Computed values

r2SCAN predicts that Al replacing Sc at the Σ11(113)[1-10] symmetric tilt GB of L1_2-Al3Sc (substituting on the most compressed Sc site, one antisite atom per 1.11 nm²) (remark: not checked against measurements) has a segregation energy E_seg (zero: solute substituting in bulk Al3Sc, negative: bound) of 0.01 eV.